Task: estimate the r2SCAN+rVV10 result for stannite Cu$_{2}$ZnSiSe$_{4}$.
Answer: shear modulus G 31 GPa and E 82 GPa

Q: What does r2SCAN+U give for Li$_{4}$V$_{7}$O$_{12}$ in P2$_{1}$?
A: The shear modulus G is 95 GPa and the E is 236 GPa.